DFT results

At the PBE+D3(BJ) level, tungsten triselenide (P4̄2₁m, #113) ((001) plane strained biaxially by -0.8%) shows a perpendicular strain ε_⊥ along the (001) normal of 0.310 %.

At the PBEsol level, rutile-type copper(II) fluoride (P4₂/mnm, #136) ((001) plane strained biaxially by -1.2%) shows a perpendicular strain ε_⊥ along the (001) normal of 1.465 %.

According to PBEsol, rutile manganese(II) fluoride (P4₂/mnm, #136) ((001) plane strained biaxially by +2.4%) (remark: not the ground state) has a perpendicular strain ε_⊥ along the (001) normal of -2.194 %.

At the PBE level, Pb2ZrTiO6 (Amm2) (-1.5% biaxial strain in the (001) plane) shows a perpendicular strain ε_⊥ along the (001) normal of 5.462 %.

At the LDA level, CrN (I4/mmm) (+1.2% biaxial strain in the (001) plane) shows a perpendicular strain ε_⊥ along the (001) normal of -0.367 %.

At the r²SCAN level, ordered Sn₀.₅Ge₀.₅ (I4̄m2, #119) ((001) plane strained biaxially by +1.6%) shows a perpendicular strain ε_⊥ along the (001) normal of -1.401 %.

According to r²SCAN, defect chalcopyrite CdGa2Se4 (I-4) (+1.5% biaxial strain in the (001) plane) has a perpendicular strain ε_⊥ along the (001) normal of -1.781 %.

At the PBEsol level, monoclinic GaAlO3 (C2/m) (+1.5% biaxial strain in the (001) plane) (remark: doubtful) shows a perpendicular strain ε_⊥ along the (001) normal of -0.814 %.

At the PBE level, beta1-NiZn ((001) plane strained biaxially by -0.8%) shows a perpendicular strain ε_⊥ along the (001) normal of 1.268 %.

According to LDA, Mn₃FeNi₁₂ (P4/mmm, #123) ((001) plane strained biaxially by +1.5%) has a perpendicular strain ε_⊥ along the (001) normal of -1.798 %.

At the PBEsol level, Sn3GeO8 (I-42m) (+1.2% biaxial strain in the (001) plane) shows a perpendicular strain ε_⊥ along the (001) normal of -1.098 %.

At the r²SCAN level, ordered ZnS₀.₈Se₀.₂ (I4̄m2, #119) ((001) plane strained biaxially by +1.2%) shows a perpendicular strain ε_⊥ along the (001) normal of -1.448 %.

At the PBE level, LiScCoH₅ (P4/nmm, #129) ((001) plane strained biaxially by +3%) shows a perpendicular strain ε_⊥ along the (001) normal of -1.195 %.

At the PBE level, Ruddlesden-Popper Ba2SnO4 (I4/mmm) (-2.4% biaxial strain in the (001) plane) shows a perpendicular strain ε_⊥ along the (001) normal of 1.802 %.

At the PBE level, dicobalt boride (I4/mcm, #140) ((001) plane strained biaxially by +3%) shows a perpendicular strain ε_⊥ along the (001) normal of -3.384 %.

According to PBEsol, HfTiN2 (P4/mmm) (+1% biaxial strain in the (001) plane) has a perpendicular strain ε_⊥ along the (001) normal of -0.454 %.

At the PBE level, tetragonal perovskite strontium hafnate ((001) plane strained biaxially by -1.6%) shows a perpendicular strain ε_⊥ along the (001) normal of 0.859 %.

According to PBE, tetragonal PbTiO3 (P4mm) (-1% biaxial strain in the (001) plane) has a perpendicular strain ε_⊥ along the (001) normal of 1.973 %.

At the r²SCAN level, WMoGeSi₃ (P4mm, #99) ((001) plane strained biaxially by +2%) shows a perpendicular strain ε_⊥ along the (001) normal of -0.674 %.

According to r²SCAN, aluminum phosphate (I4̄, #82) ((001) plane strained biaxially by -2.25%) has a perpendicular strain ε_⊥ along the (001) normal of 1.044 %.

According to PBE, manganese gallium selenide (I4̄2m, #121) ((001) plane strained biaxially by -2.4%) has a perpendicular strain ε_⊥ along the (001) normal of 2.305 %.

According to PBE, ordered In₀.₇₅Ga₀.₂₅P (P4̄m2, #115) ((001) plane strained biaxially by +0.8%) has a perpendicular strain ε_⊥ along the (001) normal of -0.804 %.

At the PBEsol level, IrMoO₅ (Amm2, #38) ((001) plane strained biaxially by +1.6%) shows a perpendicular strain ε_⊥ along the (001) normal of -0.664 %.

At the r²SCAN level, ordered In₀.₇₅Ga₀.₂₅Te (I422, #97) ((001) plane strained biaxially by +3%) shows a perpendicular strain ε_⊥ along the (001) normal of -1.260 %.

According to PBE, CdZn₂S₃ (I4̄m2, #119) ((001) plane strained biaxially by -2%) has a perpendicular strain ε_⊥ along the (001) normal of 2.373 %.

At the PBE+D3(BJ) level, α-tin monoxide (P4/nmm, #129) ((001) plane strained biaxially by -1.6%) shows a perpendicular strain ε_⊥ along the (001) normal of 1.031 %.

At the PBE level, MoCoNiSi6 (I4mm) (+1.5% biaxial strain in the (001) plane) shows a perpendicular strain ε_⊥ along the (001) normal of -1.450 %.

According to PBE, Ba2TiSnO6 (P4/mmm) (-2% biaxial strain in the (001) plane) has a perpendicular strain ε_⊥ along the (001) normal of 1.510 %.

According to PBEsol, ordered InP₀.₅As₀.₅ (P4̄m2, #115) ((001) plane strained biaxially by +1%) has a perpendicular strain ε_⊥ along the (001) normal of -1.115 %.

At the PBEsol level, Sr₃AlNbO₇ (I4mm, #107) ((001) plane strained biaxially by +0.5%) shows a perpendicular strain ε_⊥ along the (001) normal of -0.472 %.

At the PBEsol level, Sn₂NbTiO₆ (I4mm, #107) ((001) plane strained biaxially by +1.5%) shows a perpendicular strain ε_⊥ along the (001) normal of -2.182 %.

According to PBE, Sr2TiNbO6 (P4/mmm) (-3% biaxial strain in the (001) plane) has a perpendicular strain ε_⊥ along the (001) normal of 1.877 %.